{"formula": "amorphous InGaZnO4", "case": "O atom (bonded to 1 In and 3 Ga; to 1 In and 2 Ga without the defect; 3.43 Å from the defect) at an O vacancy holding one H (charge -1; as H on metal; the missing O was bonded to 1 In, 1 Ga and 1 Zn; nearest metals Ga at 1.7 Å, Zn at 1.7 Å, In at 2.4 Å, Ga at 2.6 Å and In at 2.9 Å)", "xc": "r²SCAN", "remark": "not checked against measurements; a learned potential made the glass; it may ionize in a larger cell; metals trap two of the electrons, and in HSE06 such forms are almost never as stable as charge +1; without the cell's charged background, about 0.2 eV higher per unit of positive charge; with the core hole its sign may differ", "O 1s binding energy shift in the initial-state approximation, relative to the O mean in the pristine film [eV]": -0.16, "initial-state contribution to the O 1s binding energy shift, referenced to the same atom with no defect present [eV]": -0.05}
{"formula": "amorphous In-Ga-Zn-O (In:Ga:Zn = 1:2:1)", "case": "O vacancy holding two H (charge 0)", "xc": "r²SCAN", "remark": "not checked against measurements; a learned potential made the glass; with the core hole its sign may differ; some sites include a lasting rearrangement of the glass", "average over 8 defect sites of the mean initial-state O 1s core-level binding-energy shift of O atoms within 4 Å of the defect, relative to the same atoms without the defect [eV]": 0.01, "initial-state O 1s binding energy shift (averaged over O atoms within 4 Å of the defect, relative to the same atoms in the defect-free structure, minimum of 8 sites) [eV]": -0.06, "initial-state ΔEB(O 1s) (mean for the defect's O neighbors within 4 Å, referenced to the same atoms in the defect-free cell, highest of 8 sites) [eV]": 0.08, "O 1s initial-state core-level shift, 1σ across 8 sites, per-site mean over O within 4 Å of the defect, relative to the same atoms without the defect [eV]": 0.05}
{"formula": "amorphous In-Ga-Zn-O (In:Ga:Zn = 3:1:2)", "case": "O atom (bonded to 4 In; 2.96 Å from the defect) at an O vacancy with one H 3.3 Å away (charge -1; as H on metal; the missing O was bonded to 3 In and 1 Zn; the metals nearest to the vacant site are In at 1.7 Å, In at 2.1 Å, In at 2.5 Å, In at 2.7 Å and Zn at 3.7 Å)", "xc": "r²SCAN", "remark": "not checked against measurements; a learned potential made the glass; it may ionize in a larger cell; metals trap two of the electrons, and in HSE06 such forms are almost never as stable as charge +1; without the cell's charged background, about 0.2 eV higher per unit of positive charge; with the core hole its sign may differ", "O 1s binding energy shift in the initial-state approximation, relative to the O mean in the pristine film [eV]": -0.14, "initial-state contribution to the O 1s binding energy shift, referenced to the same atom with no defect present [eV]": 0.10}
{"formula": "amorphous In-Zn-O with In:Zn = 5:1", "case": "O atom (bonded to 3 In and 1 Zn; 2.60 Å from the defect) at interstitial H (charge -1; as H on metal; nearest metals In at 1.7 Å, In at 1.8 Å, In at 2.7 Å, Zn at 3.4 Å and Zn at 3.6 Å)", "xc": "r²SCAN", "remark": "not checked against measurements; a learned potential made the glass; usually not the lowest form at this charge; without the cell's charged background, about 0.2 eV higher per unit of positive charge; with the core hole its sign may differ", "O 1s binding energy shift in the initial-state approximation, relative to the O mean in the pristine film [eV]": 0.39, "initial-state contribution to the O 1s binding energy shift, referenced to the same atom with no defect present [eV]": -0.15}
{"formula": "amorphous Ga-Zn-O with Ga:Zn = 2:1", "case": "O atom (bonded to 1 Ga and 2 Zn; 2.85 Å from the defect) at interstitial H (charge -1; as H on metal; nearest metals Zn at 1.7 Å, Zn at 1.7 Å, Ga at 2.5 Å, Ga at 3.1 Å and Ga at 3.3 Å)", "xc": "r²SCAN", "remark": "not checked against measurements; a learned potential made the glass; usually not the lowest form at this charge; includes a lasting rearrangement of the glass; without the cell's charged background, about 0.2 eV higher per unit of positive charge; with the core hole its sign may differ", "O 1s binding energy shift in the initial-state approximation, relative to the O mean in the pristine film [eV]": -0.57, "initial-state contribution to the O 1s binding energy shift, referenced to the same atom with no defect present [eV]": -0.13}
{"formula": "amorphous In-Ga-Zn-O (In:Ga:Zn = 3:1:1)", "case": "O atom (bonded to 3 In and 1 Zn; 3.25 Å from the defect) at an O vacancy with one H 3.9 Å away (charge -1; as H on metal; the missing O was bonded to 2 In and 1 Zn; the metals nearest to the vacant site are Ga at 1.1 Å, Zn at 1.8 Å, Zn at 2.0 Å, In at 3.3 Å and Zn at 3.4 Å)", "xc": "r²SCAN", "remark": "not checked against measurements; a learned potential made the glass; it may ionize in a larger cell; metals trap two of the electrons, and in HSE06 such forms are almost never as stable as charge +1; without the cell's charged background, about 0.2 eV higher per unit of positive charge; with the core hole its sign may differ", "O 1s binding energy shift in the initial-state approximation, relative to the O mean in the pristine film [eV]": 0.41, "initial-state contribution to the O 1s binding energy shift, referenced to the same atom with no defect present [eV]": 0.04}
{"formula": "amorphous In-Ga-Zn oxide (In:Ga:Zn = 3:2:1)", "case": "O atom (bonded to 2 In, 1 Ga and 1 Zn; 3.18 Å from the defect) at an O vacancy with one H 6.8 Å away (charge +1; as H on metal; the missing O was bonded to 2 In, 1 Ga and 1 Zn; the metals nearest to the vacant site are Zn at 1.9 Å, In at 1.9 Å, Ga at 2.3 Å, In at 2.5 Å and In at 3.4 Å)", "xc": "r²SCAN", "remark": "not checked against measurements; a learned potential made the glass; includes a lasting rearrangement of the glass; without the cell's charged background, about 0.2 eV higher per unit of positive charge; with the core hole its sign may differ", "O 1s binding energy shift in the initial-state approximation, relative to the O mean in the pristine film [eV]": -0.03, "initial-state contribution to the O 1s binding energy shift, referenced to the same atom with no defect present [eV]": -0.02}
{"formula": "amorphous In-Ga-O with In:Ga = 1:5", "case": "O atom (bonded to 1 In and 2 Ga; to 2 In and 2 Ga without the defect; 3.80 Å from the defect) at an O vacancy (charge +2; the missing O was bonded to 1 In and 2 Ga; nearest metals Ga at 2.1 Å, Ga at 2.4 Å, In at 2.5 Å, Ga at 3.6 Å and Ga at 3.6 Å)", "xc": "r²SCAN", "remark": "not checked against measurements; a learned potential made the glass; includes a lasting rearrangement of the glass; without the cell's charged background, about 0.2 eV higher per unit of positive charge; with the core hole its sign may differ", "O 1s binding energy shift in the initial-state approximation, relative to the O mean in the pristine film [eV]": -0.99, "initial-state contribution to the O 1s binding energy shift, referenced to the same atom with no defect present [eV]": -0.86}
{"formula": "amorphous In-Zn-O with In:Zn = 1:1", "case": "O atom (bonded to 1 In and 3 Zn; 3.14 Å from the defect) at an O vacancy (charge +2; the missing O was bonded to 2 In and 2 Zn; nearest metals Zn at 2.4 Å, In at 2.5 Å, Zn at 2.7 Å, In at 2.8 Å and Zn at 2.9 Å)", "xc": "r²SCAN", "remark": "not checked against measurements; a learned potential made the glass; without the cell's charged background, about 0.2 eV higher per unit of positive charge; with the core hole its sign may differ", "O 1s binding energy shift in the initial-state approximation, relative to the O mean in the pristine film [eV]": -0.28, "initial-state contribution to the O 1s binding energy shift, referenced to the same atom with no defect present [eV]": 0.02}
{"formula": "amorphous In-Ga-Zn-O (In:Ga:Zn = 2:3:1)", "case": "O atom (bonded to 1 In, 2 Ga and 1 Zn; 2.80 Å from the defect) at an O vacancy holding one H (charge +1; as H on metal; the missing O was bonded to 2 In and 1 Ga; nearest metals Ga at 1.9 Å, In at 1.9 Å, In at 2.5 Å, Ga at 2.9 Å and Zn at 3.0 Å)", "xc": "r²SCAN", "remark": "not checked against measurements; a learned potential made the glass; without the cell's charged background, about 0.2 eV higher per unit of positive charge; with the core hole its sign may differ", "O 1s binding energy shift in the initial-state approximation, relative to the O mean in the pristine film [eV]": 1.22, "initial-state contribution to the O 1s binding energy shift, referenced to the same atom with no defect present [eV]": 0.17}
{"formula": "amorphous In-Ga-Zn-O (In:Ga:Zn = 1:4:1)", "case": "O atom (bonded to 1 In and 3 Ga; 3.46 Å from the defect) at an O vacancy (charge +2; the missing O was bonded to 1 In and 2 Ga; nearest metals Ga at 2.6 Å, In at 2.6 Å, Ga at 2.8 Å, Ga at 3.0 Å and Ga at 3.2 Å)", "xc": "r²SCAN", "remark": "not checked against measurements; a learned potential made the glass; without the cell's charged background, about 0.2 eV higher per unit of positive charge; with the core hole its sign may differ", "O 1s binding energy shift in the initial-state approximation, relative to the O mean in the pristine film [eV]": 1.07, "initial-state contribution to the O 1s binding energy shift, referenced to the same atom with no defect present [eV]": 0.57}
{"formula": "amorphous In-Zn-O with In:Zn = 1:5", "case": "O atom (bonded to 4 Zn; 3.47 Å from the defect) at an O vacancy (charge +2; the missing O was bonded to 1 In and 3 Zn; nearest metals Zn at 1.7 Å, Zn at 1.9 Å, Zn at 2.5 Å, In at 2.7 Å and Zn at 3.3 Å)", "xc": "r²SCAN", "remark": "not checked against measurements; a learned potential made the glass; includes a lasting rearrangement of the glass; without the cell's charged background, about 0.2 eV higher per unit of positive charge; with the core hole its sign may differ", "O 1s binding energy shift in the initial-state approximation, relative to the O mean in the pristine film [eV]": 0.46, "initial-state contribution to the O 1s binding energy shift, referenced to the same atom with no defect present [eV]": 0.29}